First-principles data

* a-InGaZnO4 functionalized with OH at 6.9 groups/nm², surface Ga atom (bonded to 4 O, and to N of the adsorbate; 0.8 Å below the adsorbate-free surface's top heavy atom) beside intact adsorbed Zr(NMe2)4, coverage 0.86 per nm²: r2SCAN ΔSCF on r2SCAN+rVV10 geometries (remark: its lab check passed, but had no case like this; one small patch, and a learned potential made the glass; the surface is metastable, as it has a lower form; its calibration, in a metal, may not carry over; at best metastable, as a reacted form is lower) Ga 2p3/2 BE (vs. E_vac of the adsorbate-free surface, one-point calibration to experiment) 1121.73 eV